DFT results

At the HISS level, a silicon dangling bond back-bonded to three oxygen atoms near the interface of SiO2 with Si(110) (4.3 Å into the amorphous SiO2 from interface 2, total charge 0, reaction: Si-H + H2O → Si-OH + H2) (remark: one path at one site in one model; may include a change elsewhere in the stack; the reactants have a lower arrangement; not checked against measurements) shows an E(initial) w.r.t. isolated passivated site (q = 0) + gas-phase H2O of 0.50 eV.

According to transition-state theory with Eckart tunneling on PW6B95-D3(BJ)//ωB97X-D3(BJ), the exchange reaction Rh(CH2CHCH2)3(g) + TiCl4(g) → Rh(CH2CHCH2)2Cl(g) + Ti(CH2CHCH2)Cl3(g) (remark: not checked against measurements; part of the path wasn't followed, so the barrier may be higher; a lower saddle may exist) has a log10 of the bimolecular rate constant in cm³/(molecule·s) at 100 °C (high-pressure limit) of -23.1, a log10 of the bimolecular rate constant in cm³/(molecule·s) at 200 °C (high-pressure limit) of -21.6, a log10 of the bimolecular rate constant in cm³/(molecule·s) at 300 °C (high-pressure limit) of -20.6 and a log10 of the bimolecular rate constant in cm³/(molecule·s) at 400 °C (high-pressure limit) of -19.9.